DFT results

rVV10 gives an ultrathin sheet of hexagonal WSeTe in #186 (2-layer) (remark: doubtful) an EA of 3.43 eV. PBE gives the (11-20) surface of GaAl4PSb4 in R3m (6.4 Å film) an EA of 4.75 eV. B3LYP gives a (112̄0)-oriented surface of InN (3.6 Å thick film) an EA of 3.98 eV. Experimentally, InN (P63mc) has an electron affinity of 5.8 eV (approximate). PBEsol gives Cd substituting for Mg in a sheet of MgH2O2 (1 in 7) an EA of 1.24 eV. LDA gives an ultrathin sheet of rhombohedral Bi₂Te₂S in #160 (thickness 1 layer) (remark: doubtful) an EA of 3.67 eV. r²SCAN+rVV10 gives a (100)-oriented surface of FeB-type TiSi (6.5 Å thick film) an EA of 2.98 eV. WC predicts that the (11-20) surface of wurtzite ZnTe in P63mc (6.5 Å film) has an EA of 3.51 eV. Measurements on ZnTe (cubic, F-43m) find an electron affinity of 3.5 eV. PBE predicts that a (110)-oriented surface of zinc-blende GaN in #216 (9.7 Å thick film) has an EA of 4.30 eV. In the lab, GaN (P63mc) shows an electron affinity of 4.11 eV.